Computed values

Compound, Symmetry, Functional, Principal refractive index at 589 nm (16° from b), Real part of the refractive index at 589 nm with the electric field 46° off the a axis, Refractive index at 589 nm at 37° to the c axis
triclinic C18H18ClNO, P-1, r2SCAN+rVV10 shifted to the HSE06 gap, 1.69, 1.83, 2.01